[GFN1-xTB (tight binding)] 3R graphite (C), -3.6% biaxial strain in the (0001) plane, other dimensions held: calculated energy band gap = 0.00 eV; vs measured: unstrained C (phase not stated): band gap = 5.2 eV